r2SCAN+D3(BJ) run on ordered Mo0.75W0.25Se2 (space group Imm2) finished: formation energy = -0.72 eV/atom
optPBE-vdW run on HfVS2Se2 (space group Cm), two-dimensional structure, 1 monolayer (remark: doubtful: it includes the strain energy of another functional's geometry) finished: formation energy = -1.08 eV/atom
LDA run on In4GaAlSb6 (space group P3m1) finished: formation energy = -0.11 eV/atom
LDA run on Na3TlI4 (space group Cmmm) (remark: doubtful: it includes the strain energy of another functional's geometry) finished: formation energy = -1.33 eV/atom
r2SCAN+rVV10 run on Y2Ni2Sn (space group Immm) finished: formation energy = -0.61 eV/atom
GGA-PBEsol run on CaZrNbVO8 (space group I-4m2) finished: formation energy = -2.93 eV/atom
LDA run on ordered HfTe0.5Se3.5 (space group Pm) (remark: doubtful: it includes the strain energy of another functional's geometry) finished: formation energy = -0.74 eV/atom
WC run on Cs2Rb2Na8AsP3 (space group Fmm2) (remark: doubtful: it includes the strain energy of another functional's geometry) finished: formation energy = -0.31 eV/atom
rSCAN run on KNa3OBr2 (space group Immm) (remark: doubtful: it includes the strain energy of another functional's geometry) finished: formation energy = -1.63 eV/atom
LDA run on MgPt4Pd4 (space group I4/mmm) (remark: doubtful: it includes the strain energy of another functional's geometry) finished: formation energy = -0.25 eV/atom
r2SCAN+SOC run on Ag3Cu (space group R-3m) (remark: doubtful: it includes the strain energy of another functional's geometry) finished: formation energy = 0.08 eV/atom
r²SCAN run on Pt3TeS2Se3 (space group Cm) (remark: doubtful: it includes the strain energy of another functional's geometry) finished: formation energy = -0.43 eV/atom
r²SCAN run on MnAlSi (space group Pnma) (remark: doubtful: it includes the strain energy of another functional's geometry) finished: formation energy = -0.27 eV/atom
r2SCAN+D3(BJ)-ATM run on MgSc3Ru2 (space group P4/mmm) finished: formation energy = -0.51 eV/atom
r2SCAN+D3(BJ)-ATM run on V2TiO5 (space group Cmcm) (remark: doubtful: it includes the strain energy of another functional's geometry) finished: formation energy = -2.89 eV/atom
r2SCAN+D3(BJ) run on Ca2SF2 (space group P-3m1) finished: formation energy = -3.56 eV/atom
r²SCAN run on RuO2 (space group C2/m) finished: formation energy = -1.10 eV/atom [expt.: RuO2 (P42/mnm): formation enthalpy = -72.8 kcal/mol (298 K)]
vdW-DF3-opt1 run on Ti2ZnAl3 (space group Cmmm) (remark: doubtful: it includes the strain energy of another functional's geometry) finished: formation energy = -0.40 eV/atom
r²SCAN run on Mg6AgAl (space group I4/mmm) finished: formation energy = -0.02 eV/atom
GGA-PBEsol run on RuCu8Al3 (space group P3m1) finished: formation energy = -0.16 eV/atom
r²SCAN run on Rb2WClI2Br3 (space group Fmm2) finished: formation energy = -1.22 eV/atom
GGA-PBEsol run on W6Nb3Mo3Pt4 (space group Fmm2) finished: formation energy = -0.09 eV/atom
r²SCAN run on Co2Pd3Si10 (space group Immm) finished: formation energy = -0.27 eV/atom
PET-OMAD-S (machine-learned potential) run on La4ZnAl2 (space group R-3m) finished: formation energy = -0.27 eV/atom